First-principles data

Task: estimate the RPBE at r2SCAN's lattice result for a N–H defect pair (N_i–H_i) in GaN (defect charge 0, C1 point symmetry).
Answer: length of the defect's H-N bond 1.032 angstrom, H···N distance from the defect H atom to the nearest acceptor it points toward 2.083 angstrom and bond length r(N–N) in the defect center 1.440 angstrom

Q: What does r²SCAN give for a H–Ti defect pair (H_i–Ti_Si) in β-Si3N4 (q = 0, point group Cs)?
A: The length of the defect's H-N bond is 1.030 angstrom and the net μ_spin is 1 μB.

Task: estimate the PBEsol at r2SCAN's lattice result for a H–vacancy defect pair (H_i–Va_Al) in AlN (q = 0, point group Cs) (remark: the ground state's spin is unsure).
Answer: length of the defect's H-N bond 1.040 angstrom and H···N distance from the defect H atom to the nearest acceptor it points toward 2.504 angstrom